Simulation summary

HSE06 run on N on S's site beside N on S's site in the same plane in free-standing monolayer 2H-MoS2 (remark: a lower bound, as the guest's own compounds aren't counted; not checked against measurements) finished: formation energy of the neutral defect under Mo-rich conditions, with μ_N referenced to N2 gas = 1.47 eV, formation energy of the neutral defect under S-rich conditions, with μ_N referenced to N2 gas = 4.39 eV
rev-vdW-DF2 run on Ta on W's site in free-standing monolayer WSe2 (2H) under 2% biaxial tension (remark: not checked against measurements) finished: ΔHf of the neutral defect from bcc Ta and bcc W = -0.71 eV
HSE06 run on substitutional defect Os_Mo in an unsupported 2H-MoSe2 sheet one monolayer thick (remark: a hybrid suits the metal reservoir poorly; not checked against measurements) finished: ΔHf(q = 0) vs hcp Os and bcc Mo = 2.77 eV
r2SCAN+rVV10 run on substitutional defect I_S in an unsupported 2H-WS2 sheet one monolayer thick (remark: a lower bound, as the guest's own compounds aren't counted; not checked against measurements) finished: E_f(q = 0), W-rich, μ_I = μ(solid I) = 1.63 eV, E_f(q = 0), S-rich, μ_I = μ(solid I) = 2.90 eV
HSE06 run on Hf_ad on free-standing ML 2H-MoTe2 (remark: the same atoms are lower as another defect; not checked against measurements) finished: E_form of the neutral defect relative to bulk hcp Hf = 4.52 eV
r2SCAN+rVV10 run on P atom occupying the B lattice site of a freestanding h-BN single layer (remark: depends on the cell's size; a lower bound, as the guest's own compounds aren't counted; not checked against measurements) finished: neutral formation energy, B-rich, with P from black P = 3.01 eV, neutral formation energy, N-rich, with P from black P = 0.33 eV